compound & functional & remark & result \\
\hline
Ag(111) bonded to Ta$_{2}$O$_{5}$(100) & r2SCAN+rVV10 with HSE06 band edges & - & E$_{c}$ − E$_{F}$ at the interface 0.467 eV \\
cubic Rh$_{2}$P(111)/cubic Cu(111) stack & r2SCAN+rVV10 & - & ideal work of separation (W$_{sep}$) 2.69 J/m2; minimum distance across the interface d$_{min}$ 2.44 Å; junction contact potential -0.250 eV \\
Pm-3m LaZn(100) on Pnma GeSe(100), fit 3 & r2SCAN+rVV10 with HSE06 band edges & this method failed a lab check: a barrier's change between two metals on one substrate & E$_{c}$ − E$_{F}$ at the interface 0.218 eV; E$_{F}$ − E$_{v}$ at the interface 1.11 eV \\
cubic TaC(100)/W(100) [Im$\bar{3}$m] stack & r2SCAN+rVV10 & - & ideal work of separation (W$_{sep}$) 6.53 J/m2; minimum distance across the interface d$_{min}$ 2.07 Å; junction contact potential -0.579 eV \\